First-principles data

r2SCAN+rVV10 gives ZnSe2 (zinc diselenide) (P6_3/mmc) (remark: doubtful) an electronic density of states near the Fermi level (within about 0.2 eV) of 0.723 states/eV per atom.
PBEsol gives L11 PtPd (-1% equibiaxial strain in (0001)) an electronic density of states near the Fermi level (within about 0.2 eV) of 1.807 states/eV per atom, an average vF of 3.527 10⁵ m/s, a total energy per atom referenced to zero strain of 3.616 meV atom⁻¹ and a half-trace of the in-plane stress tensor (compression negative) of -3.949 GPa.
r2SCAN predicts that HfNb2 (Fd-3m) has an electronic density of states near the Fermi level (within about 0.2 eV) of 1.855 states/eV per atom.
LDA predicts that rock-salt NbC (Fm-3m) has an electronic density of states near the Fermi level (within about 0.2 eV) of 0.357 states/eV per atom and an average vF of 8.241 10⁵ m/s.
LDA gives VMoN2 (P4/mmm) an electronic density of states near the Fermi level (within about 0.2 eV) of 0.870 states/eV per atom, an average vF of 3.766 10⁵ m/s and a highest spin moment of any atom of 0.000 μ_B.
PBEsol predicts that V2H (divanadium hydride) (C2/m) (+2% equibiaxial strain in (001)) has an electronic density of states near the Fermi level (within about 0.2 eV) of 0.680 states/eV per atom, an average vF of 3.533 10⁵ m/s, a total energy per atom referenced to zero strain of 6.586 meV atom⁻¹ and a half-trace of the in-plane stress tensor (compression negative) of 5.765 GPa.
r2SCAN predicts that RuIr2Ni (P3m1) has an electronic density of states near the Fermi level (within about 0.2 eV) of 1.125 states/eV per atom and an average vF of 3.783 10⁵ m/s.
PBEsol gives TiTaNb2N4 (P4/mmm) (pressure: 6 GPa) an electronic density of states near the Fermi level (within about 0.2 eV) of 0.435 states/eV per atom.
LDA predicts that CdSnTe2 (P-6m2) has an electronic density of states near the Fermi level (within about 0.2 eV) of 0.260 states/eV per atom.
LDA predicts that TiNbN2 (P-6m2) has an electronic density of states near the Fermi level (within about 0.2 eV) of 0.630 states/eV per atom, an average vF of 2.456 10⁵ m/s and a highest spin moment of any atom of 0.000 μ_B.
PBE gives SrCeCuO4 (I4mm) (remark: doubtful) an electronic density of states near the Fermi level (within about 0.2 eV) of 0.547 states/eV per atom.
rev-vdW-DF2 gives ordered Ta0.5Nb0.5SeTe (P3m1) an electronic density of states near the Fermi level (within about 0.2 eV) of 0.945 states/eV per atom.